compound	space group	system	method	largest on-site spin moment [Bohr magnetons]
trigonal CrLiPBr	P3m1	under biaxial strain of +1.5% in the (0001) plane	PBE	2.780